DFT results

| Formula | System | Theory | Remark | Result |
|---|---|---|---|---|
| Si(100)-2×1 fully covered by H-Si-Si-H dimers | one impact of a neutral 25 eV He atom, polar angle 0°, aim 0.1 Å from highest Si, trajectory clearing H at 1.4 Å above the top by 0.58 Å and Si at the top by 0.10 Å, T_slab = 0 K | r2SCAN molecular dynamics | not checked against measurements; a longer run might end differently; one trajectory, not a mean | number of slab bonds broken and not re-formed between the remaining atoms after relaxation 1; number of new bonds in the slab between the atoms that remain, after relaxing 1 |
| unsupported monolayer graphene | one impact of a neutral 25 eV H atom, 0° incidence along the surface normal, b = 1.10 Å and b = 1.11 Å for two top-layer C atoms, Ts = 0 K | r2SCAN molecular dynamics | not checked against measurements; one trajectory, not a mean | number of ruptured substrate bonds in the final configuration 0.00 |
| single layer of WSe2 | one impact of a neutral 5 eV H atom, normal incidence, impact parameter 0.51 Å to a topmost Se and 1.48 Å to W at 1.7 Å below the top, T = 0 K | r2SCAN molecular dynamics | not checked against measurements; one trajectory, not a mean | number of ruptured substrate bonds in the final configuration 0.00 |